DFT results

- Fe2Pt3Ni [P2/m], (001) surface, 6.6 Å film: PBE net moment 1.36 μB per atom
- fluorite-type nickel disilicide (110), film 13.5 angstroms in thickness: PBE mean distance to the nearest neighbour 2.322 Å, distance between the film's outermost nuclei 11.60 Å, shortest distance between two atoms 2.271 Å
- BaTiO3 [Cmm2], neutral Ti interstitial, under +2.4% of biaxial strain in the (110) plane, 30-atom cell: PBE largest shift of a host atom 0.604 Å
- BaCdOSe [Pm]: PBE volume 25.0 Å³ per atom
- antimony tritelluride, two-dimensional (2D) nanosheet, with -2% equibiaxial strain applied in the sheet plane: PBEsol+D3(BJ) (remark: doubtful: the k-points may have missed a band edge, or a crossing of bands) ionization potential 4.99 eV
- NbMoN2 [Pmm2], neutral native N interstitial (N_i), 32-site supercell: PBE density of states within about 0.4 eV of the Fermi level 0.362 states/eV per atom
- hexagonal rhenium diboride [P6_3/mmc], substitutional W impurity at the Re site (WRe), 1 of 8 replaced: rSCAN density of states within about 0.4 eV of the Fermi level 0.214 states/eV per atom
- GeSi2N4 [I-42d]: PBE (remark: doubtful: it includes the strain energy of another functional's geometry) energy of formation -0.58 eV per atom
- GaAl5As6 [Cm], substitutional Ge impurity at the As site (GeAs) (site 2 of 6), 1 of 18 replaced: HSE06 (remark: doubtful) net spin moment of the cell 1 μB
- YCI [C2/m], two-dimensional (2D) nanosheet, 1 monolayer: LDA (remark: doubtful: it includes the strain energy of another functional's geometry) energy of formation -1.09 eV per atom
- lanthanum silver oxysulfide [P4/nmm]: r²SCAN energy of formation -2.24 eV per atom
- NiZnAl4 [I422], Mn substituting for Ni, 1 in 4: PET-OMat-S (machine-learned potential) substitution energy 0.87 eV
- ordered Zr0.5Ti0.5Sn0.5Si0.5O4 [I-4m2]: PBE mean electronic relative permittivity 5.427, long-wavelength refractive index (mean over directions) 2.330, birefringence (extraordinary less ordinary index) 0.140
- Al3PAs2 [I-4m2], (100) surface, 5.9 Å film: r²SCAN electron affinity 5.12 eV
- Li5TaO5 [C2/m], Hf substituting for Ta, 1 in 6: PBE net spin moment of the cell 0.999 μB, largest spin moment on one atom 0.153 μB
- ordered Mg0.5Cd0.25Zn0.25O [Pm], substitutional Li impurity at the Zn site (LiZn), biaxially strained by -1% in the ordered crystal's own (001) plane, 1 out of 4: PBE (remark: doubtful: the moment doesn't fit the electron count, so bands are partly filled on this k-mesh) net spin moment of the cell 0.803 μB, largest spin moment on one atom 0.169 μB